PBEsol gives the (11-20) face of ScCo2ZnGe2 (P-3m1) (slab thickness = 7.9 Å) a work function of 4.54 eV.
TM predicts that a (10-10) surface slab of TiPdIn (thickness of about 8 Å, with substitution of the outermost In by Zn) has a work function of 4.83 eV.
PBEsol gives the (100) face of ZnGaSnSb3 (Imm2) (slab thickness = 8.8 Å) a work function of 4.58 eV.
r2SCAN gives the (10-10) surface of Hf6AlAs2 (P-62m) (12.5 Å film) a work function of 3.68 eV.
HISS gives a 2D sheet of HfVS2Se2 (Pm) (2L) (remark: doubtful) a work function of 6.89 eV.
HSE06 predicts that the (100) face of TiAgIn (C2/m) (slab thickness = 21.4 Å) has a work function of 4.08 eV.
HSE06 gives the (110) face of Hf5MnRh4 (P4/mmm) (slab thickness = 6.8 Å) (remark: doubtful) a work function of 4.09 eV.
PBEsol predicts that the (100) surface of Ca6ZnAl (I4/mmm) (5.3 Å film) has a work function of 2.94 eV.
HSE06 predicts that the (001) surface of MgLa3Al (Cmcm) (8.2 Å film) has a work function of 3.04 eV.
r2SCAN+SOC gives the (010) face of TiW2NbO8 (Cmm2) (slab thickness = 10.3 Å) a work function of 4.07 eV.
r2SCAN gives the (110) face of ZrInSn2 (P4/mmm) (slab thickness = 5.5 Å) a work function of 4.30 eV.
r2SCAN+D3(BJ)-ATM gives the (100) face of SrScPd2Al (I-4m2) (slab thickness = 8.5 Å) a work function of 3.31 eV.
r2SCAN+D3(BJ) predicts that a sheet of InSb2Se (R3m) (2 layers) (remark: doubtful) has a work function of 5.32 eV.
HSE06 gives the (100) surface of Rh3Cu7 (C2/m) (12.9 Å film) a work function of 4.36 eV.
r2SCAN predicts that the (110) surface of Ti5CN4 (I4/mmm) (4.2 Å film) has a work function of 2.68 eV.
PBEsol gives the (010) face of AgSn2Se3 (Immm) (slab thickness = 11.4 Å) a work function of 4.26 eV.
HSE06 gives the (110) face of CrPd4 (I4/m) (slab thickness = 8.6 Å) (remark: not the ground state) a work function of 4.82 eV.
LDA predicts that the (10-10) face of CaCu2Ge (P63/mmc) (slab thickness = 10.7 Å) has a work function of 3.56 eV.
r2SCAN gives the (110) face of Y4IrAg3 (P4/mmm) (slab thickness = 12.4 Å) a work function of 3.37 eV.
PBEsol gives the (001) face of ScAu4 (I4/m) (slab thickness = 8.1 Å) a work function of 4.43 eV.
r2SCAN gives the (100) face of V3C (Pmmn) (slab thickness = 8.3 Å) a work function of 4.40 eV.
HSEsol predicts that the (110) face of FeCoSb4 (P2/m) (slab thickness = 11.2 Å) (remark: doubtful) has a work function of 4.75 eV.
LDA predicts that the (001) face of ZrGa2Al3 (C2/c) (slab thickness = 7.8 Å) has a work function of 4.13 eV.
LDA gives the (100) surface of ZrTiSi4 (Pmma) (7.2 Å film) a work function of 4.58 eV.